First-principles data

(101)-oriented alpha-cristobalite SiO2 with 4.9 Q3 Si-OH surface sites per nm², those unreacted O-H bonds that were held in place (1 per cell) around the step O-H* + MoOCl4 → O-MoOCl3* + HCl, slab model with a cell area of 1.6 nm² by finite-field PBEsol (remark: not checked against measurements; each bond is taken as a local mode) → total IR intensity of their stretching modes before the reaction step (electric field normal to the surface) 2 km/mol
hydroxylated monoclinic HfO2(-111), with 2.3 terminal OH and 2.3 bridging OH per nm², O atom (in Cl3HMoO; bonded to H and Mo, and to Hf of the surface) of the adsorbed product of the step O-MoCl4* + H2O → O-MoCl3(OH)* + HCl (earlier: MoCl5 binds at O-H and loses Cl as HCl), coverage 0.76 per nm² by r²SCAN ΔSCF on r²SCAN+rVV10 geometries (remark: not checked against measurements; the product may have lower forms) → O 1s XPS peak shift in binding energy, referenced to O with 2 bonded H neighbours in H2O vapour -3.05 eV, initial-state O 1s chemical shift referenced to O bonded to 2 H atoms in the free H2O molecule 0.36 eV, final-state contribution to the O 1s core-level shift relative to O bonded to 2 H in gas-phase H2O -3.41 eV
the reaction CH3OH* + O* → CH3O* + OH* on Ru(10-15) precovered with 8.9 O per nm², 1.35 nm² cell by harmonic transition-state theory on r²SCAN+rVV10//rev-vdW-DF2 (remark: the same calculation in rev-vdW-DF2 missed its lab check on clean surfaces' barriers; the layer rearranges into a higher form than its reference, and a lower one may exist; the search may have missed a lower arrangement of the layer) → log10 k_b (s⁻¹ per site, unit coverages) at 300 °C 9.9